With SevenNet-l3i5 (machine-learned potential), we obtain for CdZn5Se4TeS (P3, no. 143) a bulk modulus of 54 GPa.
With rVV10, we obtain for Te_Se (site 2 of 4) in 4Hc-tantalum(IV) selenide (1 in 24) a substitution energy of 0.79 eV.